DFT results

Chevrel-phase Mo6TlS8 (10-11) surface, top layer half a plane of Tl, then S by DFT-r2SCAN -> vacuum work function 4.73 eV
RuTiSi (110) surface [Ima2], top layer Ti, then Ru, Ti and RuSi by DFT-r2SCAN -> vacuum work function 3.78 eV
Ni7Ge4 (141) surface [Imm2], top layer NiGe, then NiGe and 4 Ni by DFT-r2SCAN -> vacuum work function 4.87 eV
Pd7Fe (101) surface [I4/mmm], top layer Pd, then Fe by DFT-r2SCAN -> vacuum work function 4.58 eV
Zn2Nd (101) surface [Imma], top layer Nd, then Nd by DFT-r2SCAN -> vacuum work function 2.64 eV
FeSc2Si2 (001) surface [C2/m], top layer Sc, then Si by DFT-r2SCAN -> vacuum work function 3.48 eV
α-Ti (10-11) surface, top layer Ti, then Ti by DFT-r2SCAN -> vacuum work function 3.98 eV; vs observed: Ti (P63/mmc): work function = 4.33 eV (approximate)
SnFe3Ge (01-12) surface [R-3m], top layer FeGe, then 2 Fe by DFT-r2SCAN -> vacuum work function 4.56 eV
Al12Ru4Y3 (10-11) surface [P6_3/mmc], top layer 3 Al (out of 4 Al), then Al by DFT-r2SCAN -> vacuum work function 4.12 eV
PdY2Si3 (100) surface [Fmmm], top layer 1.5 Y (out of 2 Y), then PdSi3 by DFT-r2SCAN -> vacuum work function 3.26 eV
La3Mn4Sn4 [Immm], (001) surface, ending in half a plane of La over LaSn2 by DFT-r2SCAN -> vacuum work function 2.36 eV
CoFe3 (110) surface [Cmcm], top layer 2 Fe, then FeCo by DFT-r2SCAN -> vacuum work function 3.96 eV
In2MgCu2S5 (20-1) surface [Cm], top layer half a plane of Cu, then S and In by DFT-r2SCAN -> vacuum work function 4.52 eV
SnHgAg2Se2S2 (010) surface [Fmm2], top layer Ag2Se2, then HgSnS2 by r2SCAN+rVV10 -> vacuum work function 5.73 eV
Ag3CrF7 [Cm], (100) surface, ending in half a plane of F over 2 F and F by DFT-r2SCAN -> vacuum work function 7.16 eV
Cu4Y3Ge4 (001) surface [Immm], top layer Y, then 2 Cu by DFT-r2SCAN -> vacuum work function 2.76 eV
In7Pd3 (100) surface [Im-3m], top layer Pd, then 4 In by DFT-r2SCAN -> vacuum work function 4.20 eV
Co5Al3 [Cmmm], (001) surface, ending in Co3Al over Co2Al2 by DFT-r2SCAN -> vacuum work function 4.94 eV
La3SrTe4 (110) surface [Cmmm], top layer 2 Te, then 2 La by r2SCAN+rVV10 -> vacuum work function 4.99 eV
SrZn2Sn2 [P21/m], (100) surface, ending in Sn over SrZnSn by DFT-r2SCAN -> vacuum work function 3.83 eV
Zr2Co3Ir [R-3m], (10-11) surface, ending in half a plane of Zr over Co2Ir by DFT-r2SCAN -> vacuum work function 3.34 eV
ZnNi3Sc4 (101) surface [P4/mmm], top layer NiZn, then 2 Sc by DFT-r2SCAN -> vacuum work function 3.67 eV
Ru2Ca3O7 (001) surface [P2/c], top layer O (out of CaO), then Ca (out of CaO), O, RuO, CaO, RuO, O, CaO, CaO and O by DFT-r2SCAN -> vacuum work function 3.79 eV
AuPdLaCa (011) surface [Amm2], top layer La, then Au by DFT-r2SCAN -> vacuum work function 2.36 eV
Sn6Mn6Zr (10-10) surface [P6/mmm], top layer 2 Sn, then 4 Mn by DFT-r2SCAN -> vacuum work function 4.41 eV
Sn6NiDy2 (010) surface [Cmmm], top layer 2 Sn, then Ni by DFT-r2SCAN -> vacuum work function 4.38 eV
Zr3S (001) surface [Cmcm], top layer half a plane of ZrS, then Zr by DFT-r2SCAN -> vacuum work function 3.92 eV
ordered NiGe0.25Si0.75 (100) surface [Pm], top layer Ge, then Ni by DFT-r2SCAN -> vacuum work function 4.81 eV
β′-Mg9Si5 (11-23) surface, top layer Si, then Mg2Si3, Si and Mg by DFT-r2SCAN -> vacuum work function 3.96 eV
Ni7B3 (0001) surface [P6_3mc], top layer 3 Ni (out of 4 Ni), then 3 Ni by DFT-r2SCAN -> vacuum work function 4.44 eV
PtCr3 (100) surface [Pm-3n], top layer Cr, then Cr2Pt by DFT-r2SCAN -> vacuum work function 3.86 eV
CaIn [I4/mmm], (001) surface, ending in Ca over 2 Ca by DFT-r2SCAN -> vacuum work function 3.03 eV